{"formula": "AgInPt6", "sg": "P4/mmm", "case": "Mg substituting for Ag (Mg_Ag), substituted fraction x = 1/4", "xc": "HSE", "substitution energy [eV]": -2.7}
{"formula": "La3NiPt8", "sg": "R-3m", "case": "Y substituting for La (Y_La) (20-fold site), substituted fraction x = 1/12", "xc": "r2SCAN+SOC", "remark": "doubtful: it includes the strain energy of another functional's geometry", "substitution energy [eV]": 0.5}